2H-NbS$_{2}$ in P6$_{3}$/mmc, nanosheet, 2 layers thick / PBE+D3(BJ) / WF: 6.10 eV
TaC, (110)-oriented slab, about 8 Å thick, with niobium in place of the outermost tantalum / PBE / WF: 3.92 eV
CoAuCuIn in F-43m, (110) surface, t$_{film}$ = 6.4 Å / AM05 (remark: doubtful) / WF: 4.45 eV
TaW, (100)-oriented slab, thickness: approx. 8 Å / PBE / WF: 3.97 eV